Calculated properties

Sc segregated at the Σ5 (310)[001] symmetric tilt grain boundary in bcc Mo, X_Mo substitutional at the GB, distance to GB plane 1.2 Å, one X atom per 0.78 nm²; r2SCAN (remark: this method missed its lab check); segregation energy from a substitutional site in bulk Mo (negative if bound): -0.10 eV
Mg at the coincidence interface of Mo(001) with TiN(001), one solute atom per 0.79 nm², matched at 8:9 surface cells, rotated by 45°, TiN strained by -0.7% and -0.7%; RPBE (remark: not checked against measurements; an idealized interface, with no sites tried inside the TiN); segregation energy from a substitutional site in bulk Mo (negative if bound) (most stable site): -0.73 eV